hcp Er was studied in HSE06 (remark: 4f moments left out), where its spin moment of erbium equals 0.38 Bohr magnetons. When Er (P63/mmc) is measured, the ordered moment is 9 μB (hcp, for Er, neutron diffraction).